Simulation summary

Compound; Symmetry; Theory; Result
Ca3ScHf2P6; C2/m; r2SCAN; "Re εr at 633 nm wavelength 6.0; absorptive part ε2 of the complex permittivity for 633 nm light 11"
NpCoGe; P-1; r2SCAN; "Np local moment 3.59 μ_B; Co local moment -1.44 μ_B; Ge local moment -0.07 μ_B"
HfPd5Sn; P4/mmm; r2SCAN; "Hf 5d PDOS per atom integrated over occupied states 2.7; occupied Hf 5d band center relative to the Fermi level -3.81 eV; Pd 4d PDOS per atom integrated over occupied states 9.3; occupied Pd 4d band center relative to the Fermi level -3.74 eV; Sn 5s PDOS per atom integrated over occupied states 1.4; occupied Sn 5s band center relative to the Fermi level -8.44 eV"
Ta2Pd9Te; P4/mmm; r2SCAN; "Im ε_inter at ħω = 0.5 eV 49; Im ε_inter at ħω = 0.75 eV 29; Im ε_inter at ħω = 1 eV 25; Im ε_inter at ħω = 1.25 eV 28; Im ε_inter at ħω = 1.5 eV 36; Im ε_inter at ħω = 2 eV 30"
BaSr2Pd2; Cmc2_1; r²SCAN+rVV10; ΔHf -0.47 eV atom⁻¹
NaScV2O7; C2; r2SCAN; "m*h,b 7.7 m_0; hole effective mass at 2° from the a* axis 8.2 m_0; hole effective mass mh* at 2° from [001] 14 m_0"
CaNi2P2; I4/mmm; r2SCAN; "Im ε_inter at ħω = 0.5 eV 37; Im ε_inter at ħω = 0.75 eV 24; Im ε_inter at ħω = 1 eV 15; Im ε_inter at ħω = 1.25 eV 11; Im ε_inter at ħω = 1.5 eV 11; Im ε_inter at ħω = 2 eV 10"
La2MgRh3P4; P-4m2; r2SCAN; ΔHf -1.19 eV atom⁻¹
MgAg2Au2; C2/m; r2SCAN; "elastic modulus c44 45.7 GPa; elastic modulus c55 29.2 GPa; elastic modulus c66 47.3 GPa; elastic modulus c15 15.8 GPa; elastic modulus c25 -1.9 GPa; elastic modulus c35 -10.5 GPa"
barium zinc oxide; Cmcm; r2SCAN; "effective electron mass in the a direction 0.32 m_0; electron effective mass along the c axis 0.38 m_0; b-axis electron effective mass 0.41 m_0"
La3Zn2Al; P-3m1; r2SCAN; "reflectance at 450 nm 63 %; reflectance at 550 nm 61 %; reflectance at 633 nm 58 %; reflectance at 650 nm 59 %"
CuMnInSe3; Cm; r²SCAN+rVV10; largest spin magnetic moment in an atom-centered sphere 4.21 μ_B
Hf2Co3Pt3; Pmmm; r2SCAN; calculated band gap 0.00 eV
Y3Al2Sn2; Immm; r2SCAN; density of states at the Fermi level with spin-orbit coupling 0.59 per eV per atom
BaH2Te2O8; P21/c; HSE06; "calculated minimum vertical gap between the valence and conduction bands 4.37 eV; calculated Eg^SOC 4.32 eV; calculated SOC-corrected minimum direct gap 4.38 eV"
K4Sn9; P2_1/c; r2SCAN; "dNN(Sn–Sn) 2.94 Å; distance between the nearest potassium and tin atoms 3.48 Å"